Computed values

crystal, symmetry, system, theory, remark, result
bare monoclinic HfO2(001), -, "surface Hf atom (bonded to 6 O; 0.9 Å below the adsorbate-free surface's top heavy atom) beside intact adsorbed hexafluorobutadiene, coverage 0.95 per nm²", HSE06 ΔSCF on r2SCAN+rVV10 geometries, "its lab check passed, but had no case like this; the surface is metastable, as it has a lower form; at best metastable, as a reacted form is lower; a bond of the surface opens; less sure for a transition metal in a compound", core-level Hf 4f7/2 binding-energy shift (relative to the substrate's own line) 0.04 eV
bixbyite indium sesquioxide, Ia-3, "Mg–N complex (MgIn–NO), charge +1, spin 1/2, on the In site with 6 O at a mean 2.19 Å, about C1 symmetry, nucleus: In with 5 O at 2.16 to 2.20 Å and 1 N at 2.27 Å, 2.27 Å from the atom with the most spin", DFT-HSE06, the isotropic part lacks core polarization, principal ¹¹⁵In hyperfine value (smallest in size) -107 MHz; principal ¹¹⁵In hyperfine value (middle in size) -116 MHz; principal ¹¹⁵In hyperfine value (largest in size) -119 MHz
polar Pca2₁ ZrO2 with cation-site fractions of 6.25% Al and 6.25% Ta, -, "(001) film at 0% biaxial strain, one quasi-random Zr28Al2Ta2O64 cell, uniform polarization reversal with the polar and spacer layers swapping roles", r2SCAN+rVV10, not checked against measurements, "switching barrier 32.1 meV per formula unit; energy of the reversed state relative to the start, with the dopants left in place 9.0 meV per formula unit; spontaneous polarization (half the charge switched along c) 46.5 μC/cm²"
(100) surface of Si0.5Ge0.5 in the 2×1 reconstruction with one Cl at each end of every dimer, -, "etch step (*Si)2GeCl2 + HCl(g) → (*Si)GeCl3 + *SiH (HCl breaking the Ge-Si back bond; once the site has reacted with 1 HCl), at the Ge that starts bonded to Cl at 2.17, Cl at 2.19, Si at 2.41 and Si at 2.43 Å, whose 2.43 Å bond breaks, 1.22 nm² cell", rev-vdW-DF2//r2SCAN+rVV10, not checked against measurements; includes the strain of a crowded layer; one random arrangement of the alloy, adsorption energy before reaction (negative if bound) -0.19 eV; reaction energy (from the separated reactants to the product) -0.38 eV
AlNTi2, P6_3/mmc, Hf at the Ti position (HfTi), optB86b-vdW on r2SCAN geometries, not checked against measurements, solution energy (against bulk Hf and bulk Ti) 0.47 eV
GaP, F-43m, "Si on Ga's site at the P core of the 90° Shockley partial, Burgers vector 1/6⟨112⟩, line along ⟨110⟩, glide plane (111), core structure: glide set, with the double-period reconstruction, one defect per 15.4 Å of line", HSE06 on r2SCAN geometries, "not checked against measurements; includes the potential of a charged line, which depends on the cell", "transition level above the bulk valence band (+1/-1, at the core) 1.06 eV; transition level above the bulk valence band (-1/-2, at the core) 1.32 eV; transition level above the bulk valence band (-2/-3, at the core) 1.44 eV"
amorphous oxide with a metal composition of In:Ga:Zn = 1:2:1, -, "O atom (bonded to 2 In and 1 Zn at 1.91 to 2.09 Å), defect-free, quenched sample 5", DFT-r2SCAN, such values missed their lab check; a learned potential made the glass, quadrupole coupling C_Q of ¹⁷O 4.61 MHz; field-gradient asymmetry η 0.26
CH3CH(CH3)OH* dissociation to CH3CH(CH2)OH* and H* on the Mo(110) surface at a Cp precoverage of 2.3 nm⁻², -, 1.75 nm² cell, rev-vdW-DF2, -, C-H distance in the transition state (breaking bond) 1.48 Å; magnitude of the transition state's imaginary frequency (rigid slab) 1046 cm-1; net Bader charge on the adsorbate in the transition state -0.41 e; zero-point correction to the forward barrier -0.17 eV
a-Si3N4 with F and NH after structural rearrangement, -, "one impact of a neutral 25 eV Ne atom, incident along the normal, on a line that passes 1.77 Å from H 0.7 Å above the top and 1.30 Å from N at the top, slab at 0 K, at the moment of the greatest force on the projectile", PBEsol on r2SCAN geometries, "not checked against measurements; one trajectory, not a mean; a learned potential made the glass", potential energy (relative to the slab at rest and the projectile far away) 12.54 eV
C-type yttrium(III) oxide, -, "Zn at the Y position (ZnY), on the Y site with 6 O neighbours at a mean 2.28 Å, net spin 1 μB at charge -2 and 0 μB at charge -3", DFT-r2SCAN, it has rearranged away from the named sites; one charge is never the lowest (negative U); the host also self-traps holes; such energies were too low in their lab check, vertical emission energy if radiative (hole capture at charge -3) 2.98 eV
Si(110) with a monolayer of H (one on each outermost Si atom), -, "etch step (*Si)(*SiH)2Si(OCH3) + HF(g) → (*Si)(*SiH)SiF(OCH3) + *SiH2 (HF breaking the Si-Si chain bond), 1.25 nm² cell", HSE06-D3(BJ)//r2SCAN+rVV10, r2SCAN+rVV10 missed its lab check on barriers, activation barrier (from the adsorbed state) 1.99 eV; transition-state energy (relative to the separated reactants) 1.68 eV; reverse barrier 1.78 eV
intermediate in the aqueous cleavage of the Si-N bond of Si(NHSiH3)2(OH)-NHSiH3 (a cluster model of silicon nitride) by H2O2 (keeping its O-O bond), -, "3 further explicit waters, etchant at 1 mol/L, associative path; at this point: adduct", ωB97M-V/SMD//B3LYP-D4, -, Si-N Wiberg bond order (bond to the leaving group) 0.41; intrinsic atomic orbital charge on the central Si 1.73 e; intrinsic atomic orbital charge on the leaving N -0.94 e
Ni(tmeda)Cl2 adsorbed on Ni/Si-terminated NiSi(111) precovered with 7.8 Ni per nm², -, "1.54 nm² cell, tmeda: tetramethylethylenediamine", rev-vdW-DF2, this method missed its lab check on clean surfaces; an adsorbed state may be short-lived; it may split as it lands, adsorption energy (negative if bound) -2.76 eV
hydroxylated α-Al2O3(0001) surface with 15.3 bridging OH groups per nm², -, "band of the Al-O stretch of OH bonded to two Al and Hf (mixed with the Hf-O stretch of OH bonded to Hf; one mode per cell) at the reacting site after the step O-HfCl3* + H2O → O-HfCl2(OH)* + HCl (earlier: HfCl4 binds at O-H and loses Cl as HCl), 1.4 nm² cell", r2SCAN+rVV10, the product may have lower forms, mean length of the stretching bonds 1.857 Å; Cartesian force constant between the bond's two atoms (along the bond) 7.4 eV/Å²
gas-phase ligand exchange Ni(CH2CHCH2)Cp + Al(N(CH3)2)3 → Ni(N(CH3)2)Cp + Al(CH2CHCH2)(N(CH3)2)2, -, -, collision-limit rate theory on ωB97M-V//ωB97X-D3(BJ), "not checked against measurements; no saddle was found, and the real rate may be far lower; one step's saddle wasn't found in DFT; needs a change of spin, so may be far slower", "log10 of an upper bound on the reaction probability per collision (100 °C, singlet path, high-pressure limit) -13.4; log10 of an upper bound on the reaction probability per collision (200 °C, singlet path, high-pressure limit) -10.1; log10 of an upper bound on the reaction probability per collision (300 °C, singlet path, high-pressure limit) -7.9; log10 of an upper bound on the reaction probability per collision (400 °C, singlet path, high-pressure limit) -6.4"
TaN, P-6m2, Sn on Ta's site, PBEsol on r2SCAN geometries, not checked against measurements, solution energy (against bulk Sn and bulk Ta) 5.12 eV
α-cristobalite SiO2(101) with a single-silanol density of 4.9 nm⁻², -, "band of the skeletal bend at N bonded to two C, Hf and Zn (mixed with the skeletal bend at Hf bonded to three N and O; Zn-N stretch of N bonded to two C, Hf and Zn; one mode per cell) at the reacting site after the step Zn-O-H* + Hf(NMe2)4 → Zn-O-Hf(NMe2)3* + HNMe2 (earlier: ZnMe2 binds at O-H and loses Me as CH4, then H2O replaces the grafted group's Me with OH, releasing CH4), 1.6 nm² cell", r2SCAN+rVV10, the product may have lower forms, share of the named motion in the band 21 %
amorphous oxide with a metal composition of In:Ga:Zn = 5:1:3, -, "O atom (bonded to 2 In and 2 Zn; 3.70 Å from the defect) at interstitial H (charge +1; as a hydroxyl; nearest metals In at 2.6 Å, In at 2.6 Å, In at 2.7 Å, In at 2.7 Å and In at 2.8 Å)", DFT-r2SCAN, "not checked against measurements; a learned potential made the glass; without the cell's charged background, about 0.2 eV higher per unit of positive charge; with the core hole its sign may differ", initial-state O 1s binding-energy shift (relative to its element's mean in the defect-free film) -0.01 eV; initial-state O 1s binding-energy shift (relative to the same atom without the defect) 0.04 eV
amorphous In-Ga-Zn oxide (In:Ga:Zn = 2:1:2), -, "Zn atom (bonded to 4 O; 2.72 Å from the defect) at interstitial H (charge +1; as a hydroxyl; nearest metals Zn at 2.5 Å, In at 2.7 Å, Zn at 2.7 Å, In at 2.8 Å and In at 3.5 Å)", DFT-r2SCAN, such values missed their lab check; a learned potential made the glass; includes a lasting rearrangement of the glass, quadrupole coupling C_Q of ⁶⁷Zn 19.3 MHz; field-gradient asymmetry η 0.51
ferroelectric LN, -, "Ni at the Nb position (NiNb), in the growth that favours it most, with chemical potentials relative to the elements of -1.31 eV for Ni and -7.72 eV for Nb", r2SCAN with HSE06 band edges, not checked against measurements, formation energy with Fermi level in mid gap 2.18 eV
a-GaZnO (Ga:Zn = 1:1), -, "O atom (bonded to 3 Ga and 1 Zn; to 2 Ga and 1 Zn without the defect; 3.86 Å from the defect) at interstitial H (charge +1; as a hydroxyl; nearest metals Ga at 2.4 Å, Ga at 2.4 Å, Zn at 2.5 Å, Zn at 2.6 Å and Zn at 2.9 Å)", DFT-r2SCAN, "not checked against measurements; a learned potential made the glass; without the cell's charged background, about 0.2 eV higher per unit of positive charge; with the core hole its sign may differ", initial-state O 1s binding-energy shift (relative to its element's mean in the defect-free film) 1.21 eV; initial-state O 1s binding-energy shift (relative to the same atom without the defect) 0.70 eV
sinoite (disilicon dinitride oxide), -, "vacancy–vacancy complex (VO–VSi), in its lowest form at each charge", DFT-HSE06, not checked against measurements, transition level above valence band (-1/-2) 3.08 eV; pressure coefficient of the transition level's height above the valence band (-1/-2) 29 meV/GPa; pressure coefficient of the transition level's depth below the conduction band (-1/-2) 29 meV/GPa
zircon-type hafnium orthosilicate, -, "F–H complex (F_{O}–H_{i}), charge +1, spin 1/2, about C1 symmetry, nucleus: Si with 3 O at 1.60 to 1.61 Å and 1 F at 1.70 Å, 1.98 Å from the atom with the most spin", r2SCAN on HSE06 geometries, this charge is never the stable one, net spin on the atom (in its Voronoi cell) 0.012 electrons
A-type lanthanum(III) oxide, -, "Hf–O complex (Hf_{La}–O_{i}), charge -1, atom: Hf with 5 O at 1.95 to 2.20 Å, part of the defect", PBEsol ΔSCF on r2SCAN geometries, "such values missed their lab check, which had only other elements; the frozen core may make Hf's shifts 10 to 20% too large", core-level Hf 4f binding-energy shift (relative to Hf on La's site at charge +1) -0.68 eV
reaction of HF with Y(OH)2(H2O)–OY(OH)2(H2O) (model compound for Y2O3) that cleaves the Y–O linkage in aqueous solution, -, "3 further explicit waters, etchant at 1 mol/L, a path on which the metal first binds the new group", LC-ωPBE-D3(BJ)/SMD//B3LYP-D4, "this method missed its lab check; the change with temperature is unreliable; the metal has fewer neighbors than in many solids, so may react far more easily than its film; the metal may hold too few waters; ωB97M-V's barriers on metals are below measured ones; forms with a further bridge, which can be much lower, were left out", "log10 of the Eyring rate per bond in s⁻¹ (80 °C, 1 mol/L of etchant) 6.7"
a-SiO_x with x = 1.75 (simulation cell: Si40O70), -, "one H2O molecule, at one cell's bottleneck, in a ring of 10 Si and 9 O atoms, centred 2.03 Å from the nearest atom of the undisturbed glass, closest contact H to O 1.68 Å", transition-state theory on r2SCAN+rVV10, not checked against measurements; the glass is a bond-switching model; uncertain by an order of magnitude or more; a real film may be far more permeable, "log10 of the permeability in mol/(m s Pa) (that cell's, dilute gas, 200 °C) -19.2; log10 of the permeability in mol/(m s Pa) (that cell's, dilute gas, 400 °C) -18.0; log10 of the permeability in mol/(m s Pa) (that cell's, dilute gas, 900 °C) -16.7"
initially clean rutile GeO2(110) with 1.9 adsorbed HF molecules per nm², -, 1.07 nm² cell, r2SCAN+rVV10, sensitive to the slab's thickness, highest occupied level of the slab's upper half (relative to vacuum) -8.11 eV; lowest unoccupied level of the slab's upper half (relative to vacuum) -5.10 eV
"transfer of one oxygen atom from HCOOH* to the surface, leaving CHOH*, on Rh(211) initially covered with 1.7 EtCp groups/nm²", -, 1.78 nm² cell, RPBE//rev-vdW-DF2, the clean surface's cell may differ in width, "energy of the transition state less that on the clean surface, both relative to the gas 0.09 eV"
O interstitial close to the Si(001)/SiO2 interface, -, "0.4 Å into the Si from interface 1, bonded to 2 Si at charge +2, bonded to 2 Si at charge -2", TASK, one site in one model; one charge is only metastable; includes a wider rearrangement of the stack; its rebonding leaves an atom further out short of a bond; the defect moves or rebonds away from this site; the same calculation in HSE06 missed its lab check, transition level above valence band of Si (0/-1) 3.13 eV; transition level above valence band of Si (0/-2) 2.15 eV
Al3Ni2, P-3m1, "free-standing (10-10) slab, 0.76 nm thick,, 7 atomic layers, both faces Al-terminated, 300 K, current along [1-210]", RPBE on rescaled r2SCAN geometries, not checked against measurements, ballistic conductance per width 4.50 G₀/nm; ballistic conductance per cross-sectional area 0.450 ×10¹⁵ S/m²; ratio to the bulk's ballistic conductance per area 0.781; ratio to the bulk's conductivity (at the same constant relaxation time) 0.614
ruthenium monosilicide (RuSi), Pm-3m, Hf at the Si position (HfSi), DFT-r2SCAN, not checked against measurements, solution energy (against bulk Hf and bulk Si) -0.27 eV
CFCCHC(CF2)O(ads) → CF2CCHCCF(ads) + O(ads) on Al/Cu-terminated θ-CuAl2(101), -, -, optB88-vdW//rev-vdW-DF2, the same calculation in rev-vdW-DF2 missed its lab check; the surface itself rearranges, activation barrier from the adsorbed reactant 0.58 eV